Computed values

## Tl2Sn2S3 (space group C2/c), (100) surface, half a layer of S termination above TlSn
r2SCAN+rVV10 results
E_surf: 0.41 J/m^2

## Y6MoO12 (space group R-3), (21-34) surface, Y6MoO12 termination above Y6MoO12
DFT (r2SCAN) results
E_surf: 1.25 J/m^2

## PrCuSn2 (space group Cmcm), (010) surface, ending in Sn over Pr
DFT (r2SCAN) results
E_surf: 1.10 J/m^2

## cuprorivaite (calcium copper tetrasilicate), (102) surface, O termination above O and Cu
DFT (r2SCAN) results
E_surf: 1.68 J/m^2

## BiNiO3 (bismuth nickel oxide) (space group P21/m), (121) surface, 3 O termination above O
r2SCAN+U results
E_surf: 0.82 J/m^2

## SrCrF4 (space group I4/mcm), (100) surface, 2 F termination above SrCr
r2SCAN+U results
E_surf: 0.57 J/m^2

## CeCoIn5 (space group P4/mmm), (100) surface, half a layer of In termination above CeCoIn2
DFT (r2SCAN) results
E_surf: 1.02 J/m^2

## Cu3TaTe3Se (space group R3m), (11-20) surface, ending in Te over half a plane of Cu and CuTaTeSe
r2SCAN+rVV10 results
E_surf: 0.72 J/m^2

## TiNbC2 (space group R-3m), (10-14) surface, ending in TiNbC2 over TiNbC2
DFT (r2SCAN) results
E_surf: 1.61 J/m^2

## ATO-type aluminum orthophosphate, (02-21) surface, half a layer of O termination above O, half a layer of O and O
DFT (r2SCAN) results
E_surf: 0.85 J/m^2

## witherite (BaCO3) (space group Pnma), (101) surface, ending in 2 O over BaC
DFT (r2SCAN) results
E_surf: 0.44 J/m^2

## Er(SeO3)Cl (space group Pnma), (010) surface, ending in O over ErSeOCl
DFT (r2SCAN) results
E_surf: 0.48 J/m^2

## CaLaAl3O7 (space group P21), (100) surface, half a layer of La termination above Ca
DFT (r2SCAN) results
E_surf: 1.36 J/m^2

## BiCrO4F (space group C2/m), (110) surface, F termination above O
DFT (r2SCAN) results
E_surf: 0.40 J/m^2

## rock salt barium monoselenide (space group Fm-3m), (110) surface, BaSe termination above BaSe
r2SCAN+rVV10 results
E_surf: 0.79 J/m^2

## CoAl2Si2 (space group C2/m), (001) surface, ending in Si over Al
DFT (r2SCAN) results
E_surf: 0.76 J/m^2

## NaHF2 (sodium hydrogen fluoride) (space group Pnnm), (001) surface, NaHF2 termination above NaHF2
DFT (r2SCAN) results
E_surf: 0.37 J/m^2

## TiTaC2 (space group R-3m), (0001) surface, half a layer of Ti termination above C
DFT (r2SCAN) results
E_surf: 3.89 J/m^2

## ZnWO4 (zinc tungsten oxide) (space group P21/c), (11-1) surface, 2 O termination above O
DFT (r2SCAN) results
E_surf: 0.39 J/m^2

## Sc6SiTe5 (space group C2/m), (10-1) surface, Sc termination above Sc4SiTe5
DFT (r2SCAN) results
E_surf: 0.50 J/m^2

## Ba2AlSbO6 (space group Fm-3m), (111) surface, half a layer of Al termination above BaO3
DFT (r2SCAN) results
E_surf: 1.38 J/m^2

## YVO4 (space group I41/amd), (101) surface, ending in Y over 2 O
DFT (r2SCAN) results
E_surf: 1.07 J/m^2

## C-type lanthanum(III) oxide, (201) surface, La termination above La and 2 O
DFT (r2SCAN) results
E_surf: 1.21 J/m^2

## Tl (space group P63/mmc), (10-11) surface, ending in Tl over Tl
DFT (r2SCAN) results
E_surf: 0.36 J/m^2
experiment: Tl (phase not stated): mean surface energy = 0.56 J/m² (553 K)

## MnCrO4 (manganese(II) chromate) (space group Cmcm), (112) surface, O termination above O, O and CrO
r2SCAN+U results
E_surf: 0.53 J/m^2

## PrSbTe (space group P4/nmm), (100) surface, PrSbTe termination above PrSbTe
r2SCAN+rVV10 results
E_surf: 0.95 J/m^2

## K2FeP2O7 (space group P-421m), (101) surface, half a layer of O termination above K, half a layer of O and PO
r2SCAN+U results
E_surf: 0.50 J/m^2

## Nd3Pt7Sb4 (space group C2/m), (010) surface, ending in Nd3Pt7Sb4 over Nd3Pt7Sb4
DFT (r2SCAN) results
E_surf: 1.10 J/m^2

## Ag3BiTe4 (space group C2/m), (001) surface, half a layer of AgBi termination above Te
r2SCAN+rVV10 results
E_surf: 0.53 J/m^2

## PuNi3-type YIr3, (10-11) surface, half a layer of Y termination above Ir
DFT (r2SCAN) results
E_surf: 2.13 J/m^2

## brucite-type nickel dihydroxide, (10-10) surface, OH termination above Ni
r2SCAN+U+rVV10 results
E_surf: 0.83 J/m^2

## B2AsP (space group I-42d), (101) surface, half a layer of B termination above As
DFT (r2SCAN) results
E_surf: 2.16 J/m^2